DFT results

Compound  System  Functional  Remark  Trap level E_t(0/-1) above E_V of monoclinic HfO2 [eV]  Trap level E_t(-1/-2) above E_V of monoclinic HfO2 [eV]
Ge on Hf's site near the interface of monoclinic HfO2(001) on amorphous SiO2  d = 0.5 Å from interface 2 into the monoclinic HfO2 layer, site with 7 O nearest neighbours  HISS  one site in one model; a metastable level in HSE06; the same calculation in HSE06 missed its lab check  5.33  4.44